First-principles data

Germanium on the phosphorus site (Ge(P)) (site 3 of 3) in orthorhombic In4P2AsSb [Pmm2] (1 in every 8 substituted) was studied in r2SCAN, where its lattice parameter a equals 4.338 Å, its unit cell dimension b equals 17.46 Å, its lattice parameter c equals 6.082 Å, its average distance from the dopant site to its 4 nearest neighbors equals 2.623 Å and its volume change per atom equals 0.613 %. Zirconium on the scandium site (Zr(Sc)) (next to 6 Cl) in rhombohedral Sc7NiCl12 [R-3] (1 in every 14 substituted) was studied in r2SCAN, where its net magnetic moment of the simulation cell (spin only) equals 3 μ_B and its largest atomic spin magnetic moment equals 1.140 μ_B. The (100) surface of K2MnI5 [I4mm] (12.5 Å film) was studied in r2SCAN, where its ionization energy equals 6.14 eV. Within HSEsol, a sheet of Sc2BiSbTe6 [Pm] (1 layer) (remark: doubtful) is found to have an E_vac − E_CBM of 3.42 eV. Within mBJ, gallium on the titanium site (Ga(Ti)) in tetragonal Mg2TiO4 [P4_122] (1 in every 4 substituted) is found to have a calculated maximum gap around the Fermi energy of 3.182 eV and a calculated energy separation between the highest filled and lowest empty states of 0.367 eV. Within PBEsol, gold on the iron site (Au(Fe)) in cubic Fe4PtPd [F-43m] (1 in every 16 substituted) is found to have a D(E) averaged from about 0.4 eV below to about 0.4 eV above EF of 0.843 states/eV per atom, an electron spin polarization in an energy window around EF of -13.91 %, a net magnetic moment of the simulation cell (spin only) of 38.45 μ_B and a largest atomic spin magnetic moment of 2.452 μ_B. Zr3Ti3Sn2Si [P-62m] was studied in r2SCAN+rVV10, where its D(E) averaged from about 0.4 eV below to about 0.4 eV above EF equals 0.568 states/eV per atom. Within HSE06, the (001) surface of BiF2Cl [Cmcm] (10.8 Å film) is found to have a surface energy γ of 0.21 J/m^2. Within PBEsol, Zn substituting for Li in LiCl [F-43m] (1 in 27) is found to have a net magnetic moment of the simulation cell (spin only) of 1 μ_B and a largest atomic spin magnetic moment of 0.369 μ_B. The (001) surface plane of monoclinic SrSeO3 [P2_1/m] (thickness t = 18.7 Å) was studied in PBEsol+D3(BJ), where its E_vac − E_CBM equals 1.85 eV. The neutral boron interstitial (B(i)) in monoclinic LaAg6Al6 [C2/m] (26-atom simulation cell, with respect to the elemental phases) was studied in r2SCAN, where its formation energy E_f equals 1.65 eV. Within TASK, an ultrathin sheet of monoclinic BiSBr [P2_1/m] (number of layers: 3) is found to have an ionization energy of 6.85 eV. The (001) surface plane of tetragonal CaCoF4 [I4_1/a] (thickness t = 10.9 Å) was studied in LDA, where its largest atomic spin magnetic moment equals 2.730 μ_B. Within r2SCAN, indium on the zinc site (In(Zn)) in trigonal Ba3Sr3AgZn2 [P31m] (1 in every 6 substituted) is found to have a D(E) averaged from about 0.4 eV below to about 0.4 eV above EF of 1.146 states/eV per atom. Within HSE06, the (010) surface plane of monoclinic In4AlP2As3 [Cm] (thickness t = 8.4 Å) is found to have an ionization energy of 5.58 eV. Within r2SCAN, the (110) surface plane of cubic CsLiSeO4 [F-43m] (thickness t = 14.4 Å) is found to have a surface energy γ of 0.32 J/m^2. Within HSE06+D3(BJ), an ultrathin sheet of monoclinic InGa2TeSe2 [Cm] (number of layers: 2) is found to have a calculated band gap Eg of 1.80 eV. Hafnium on the titanium site (Hf(Ti)) in cubic TiTaCr4 [F-43m] (1 in every 4 substituted) was studied in SevenNet-l3i5 (machine-learned potential), where its ΔE_sub equals 0.09 eV. Fe4Co3PtNi2 [Amm2] was studied in HISS, where its calculated band gap Eg equals 0.00 eV. tetragonal CoNi2AgAl4 [P4/mmm] was studied in r2SCAN+rVV10, where its D(E) averaged from about 0.4 eV below to about 0.4 eV above EF equals 0.320 states/eV per atom, its electron spin polarization in an energy window around EF equals -15.21 % and its largest atomic spin magnetic moment equals 1.085 μ_B. Cl substituting for O (site 8 of 9) in Al2O3 [Pm] (1 in 18) was studied in r2SCAN+D3(BJ), where its net magnetic moment of the simulation cell (spin only) equals 1 μ_B and its largest atomic spin magnetic moment equals 0.115 μ_B. The (010) surface plane of orthorhombic Ba2SrAg [Pnma] (thickness t = 5.5 Å) was studied in PBEsol, where its vacuum work function equals 2.32 eV. Within PBEsol, rhombohedral TiCuAl2 [R-3m] is found to have a volume per atom of 14.9 Å³/atom. An ultrathin sheet of hexagonal Ta3TeI7 [P6_3mc] (1 layer thick) was studied in MGGAC (remark: doubtful), where its ionization energy equals 5.65 eV.